Simulation summary

ZrB₂ [P6/mmm], Sb substitutional on Zr, rich limits from the elemental reference phases or the onset of spontaneous vacancy formation, neglecting secondary compound phases
functional: optB86b-vdW on r2SCAN geometries
remark: not checked against measurements; may not be converged with the cell's size
solution energy (Zr-rich, Sb from bulk Sb): 7.40 eV
solution energy (B-rich, Sb from bulk Sb): 4.24 eV

Mo₃Al [Pm3̄n], Nb substitutional on Al
functional: RPBE on r2SCAN geometries
remark: not checked against measurements
solution energy (against bulk Nb and bulk Al): 1.56 eV

MoSi2 [I4/mmm], S trapped at a vacancy of Si, S next to 5 Mo and 9 Si, including the vacancy's formation, S taken from S2 gas, removed Si referred to the pure element
functional: r2SCAN
remark: not checked against measurements; vacancy energies converge slowly with the cell's size in this crystal
solution energy (without zero-point energy): 1.02 eV
solution energy (with zero-point energy): 1.05 eV

V2AlC [P63/mmc], interstitial Pd
functional: PBEsol on r2SCAN geometries
remark: not checked against measurements
solution energy (against bulk Pd): 2.02 eV